compound	symmetry	functional	formation energy [eV/atom]
ZrAuGa	P-6m2	r²SCAN	-0.68
Ni2ScSbO6	R3	r²SCAN	-2.00
CaPt4Ga2	I4/mmm	r²SCAN	-0.67
B20 CoGe	P213	r²SCAN	-0.02